First-principles data

With binary-encounter-Bethe (BEB) theory on Hartree-Fock orbitals with an ωB97M-V threshold, we obtain for gaseous Zn(nBu) (name: butylzinc) (remark: this method missed its lab check) a maximum total EI cross section of 14.1 Å². With binary-encounter-Bethe (BEB) theory on Hartree-Fock orbitals with an ωB97M-V threshold, we obtain for gaseous InCl(NMe2)2 (name: chlorobis(dimethylamido)indium) (remark: this method missed its lab check) a maximum total EI cross section of 22.1 Å². With binary-encounter-Bethe (BEB) theory on G0W0 levels//ωB97X-D3(BJ), we obtain for gaseous ZrCp (name: (cyclopentadienyl)zirconium) (remark: not checked against measurements; a ground state's spin is unsure) a maximum total EI cross section of 20.4 Å² and an energy of the electron-impact ionisation cross-section maximum of 60 eV. With binary-encounter-Bethe (BEB) theory on G0W0 levels//ωB97X-D3(BJ), we obtain for gaseous AlMe(NMe2) (name: (dimethylamido)(methyl)aluminium) (remark: this method missed its lab check) a maximum total EI cross section of 15.6 Å². Calculations on gaseous GeCl3(StBu) (name: (tert-butanethiolato)trichlorogermane) with binary-encounter-Bethe (BEB) theory on Hartree-Fock orbitals with an ωB97M-V threshold (remark: this method missed its lab check) yield a maximum total EI cross section of 25.0 Å². With binary-encounter-Bethe (BEB) theory on G0W0 levels//ωB97X-D3(BJ), we obtain for gaseous TiF2 (name: titanium difluoride) (remark: not checked against measurements) a maximum total EI cross section of 6.34 Å² and an energy of the electron-impact ionisation cross-section maximum of 102 eV. With binary-encounter-Bethe (BEB) theory on G0W0 levels//ωB97X-D3(BJ), we obtain for gaseous NiMe (name: methylnickel) (remark: not checked against measurements) a maximum total EI cross section of 7.79 Å² and an energy of the electron-impact ionisation cross-section maximum of 90 eV. With binary-encounter-Bethe (BEB) theory on G0W0 levels//ωB97X-D3(BJ), we obtain for gaseous Al(SiCl3)Cl2 (name: dichloro(trichlorosilyl)aluminium) (remark: this method missed its lab check) a maximum total EI cross section of 22.0 Å². With binary-encounter-Bethe (BEB) theory on G0W0 levels//ωB97X-D3(BJ), we obtain for gaseous In(OMe)2 (name: dimethoxoindium) (remark: this method missed its lab check) a maximum total EI cross section of 14.6 Å². With binary-encounter-Bethe (BEB) theory on Hartree-Fock orbitals with an ωB97M-V threshold, we obtain for gaseous NFCl (name: chlorofluoronitrogen) (remark: this method missed its lab check) a maximum total EI cross section of 5.29 Å². Calculations on gaseous Hf(NMe2)2(OiPr) (name: bis(dimethylamido)(isopropoxo)hafnium) with binary-encounter-Bethe (BEB) theory on G0W0 levels//ωB97X-D3(BJ) (remark: not checked against measurements) yield a maximum total EI cross section of 34.0 Å² and an energy of the electron-impact ionisation cross-section maximum of 72 eV. Calculations on gaseous EtPO3H2 (name: ethylphosphonic acid) with binary-encounter-Bethe (BEB) theory on Hartree-Fock orbitals with an ωB97M-V threshold (remark: this method missed its lab check) yield a maximum total EI cross section of 12.2 Å². With binary-encounter-Bethe (BEB) theory on G0W0 levels//ωB97X-D3(BJ), we obtain for gaseous Ti(NEtMe)2 (name: bis(ethylmethylamido)titanium) (remark: not checked against measurements) a maximum total EI cross section of 28.9 Å² and an energy of the electron-impact ionisation cross-section maximum of 72 eV. With binary-encounter-Bethe (BEB) theory on G0W0 levels//ωB97X-D3(BJ), we obtain for gaseous YCl3(PH3) (name: trichloro(phosphine)yttrium) (remark: not checked against measurements) a maximum total EI cross section of 19.7 Å² and an energy of the electron-impact ionisation cross-section maximum of 66 eV. Calculations on gaseous Ga(CH2tBu)Cl2 (name: dichloro(neopentyl)gallium) with binary-encounter-Bethe (BEB) theory on Hartree-Fock orbitals with an ωB97M-V threshold (remark: this method missed its lab check) yield a maximum total EI cross section of 21.3 Å². Calculations on gaseous AlCl3(CO) (name: carbonyltrichloroaluminium) with binary-encounter-Bethe (BEB) theory on G0W0 levels//ωB97X-D3(BJ) (remark: this method missed its lab check) yield a maximum total EI cross section of 15.2 Å².